Calculated properties

r2SCAN meta-GGA run on Tl2Co3O3(SO4)2 [P321] finished: formation energy from the elements = -1.3 eV per atom
r2SCAN meta-GGA run on K2AuAlAs2 [Pmma] finished: formation energy from the elements = -0.5 eV per atom
DFT (PBE) run on cubic double perovskite barium yttrium ruthenate finished: theoretical Eg^dir = 0.47 eV
r2SCAN meta-GGA run on LaSbTe [Pnma] finished: crystal density = 6.73 g/cm³, decomposition energy (negative if stable) = 27 meV atom⁻¹, cohesion energy = 4.37 eV per atom
r2SCAN+rVV10 run on Tl2SnF6 [P-3m1] finished: net magnetic moment μ = 0.0 μB per atom
r2SCAN+rVV10 run on CsFeBr4 [I4_1/a] finished: crystal density = 3.70 g/cm³, decomposition energy (negative if stable) = 39 meV atom⁻¹, cohesion energy = 3.13 eV per atom
r2SCAN+rVV10 run on lithium hexahydroxoplatinate(IV) [P-3] finished: crystal density = 4.70 g/cm³, decomposition energy (negative if stable) = 90 meV atom⁻¹, cohesion energy = 3.88 eV per atom
r2SCAN meta-GGA run on YZnGa [P63mc] finished: shear modulus = 64.1 GPa, Young's modulus = 152 GPa
r2SCAN+rVV10 run on magnesium polonide [F-43m] finished: net magnetic moment μ = 0.0 μB per atom
r2SCAN+rVV10 run on Si9Sb [R3m] finished: mean atomic volume = 22 Å³ per atom
HSE06 hybrid DFT run on SrLuCuSe3 [Cmcm] finished: theoretical Eg^dir = 2.17 eV
r2SCAN+D4 run on (POCl3)(Cl2) [P2_1/m] finished: crystal density = 1.85 g/cm³, decomposition energy (negative if stable) = 14 meV atom⁻¹